DFT results

Within r²SCAN, an O atom (bonded to 3 In and 1 Ga; 3.61 Å from the defect) at interstitial H (charge -1; as H on metal; nearest metals Zn at 1.6 Å, Zn at 1.8 Å, In at 2.7 Å, In at 2.7 Å and Zn at 3.2 Å) in am-InGaZnO4 (remark: such values missed their lab check; a learned potential made the glass; usually not the lowest form at this charge; includes a lasting rearrangement of the glass) is found to have a C_Q(¹⁷O) of -1.32 MHz and an EFG asymmetry parameter η of 0.38.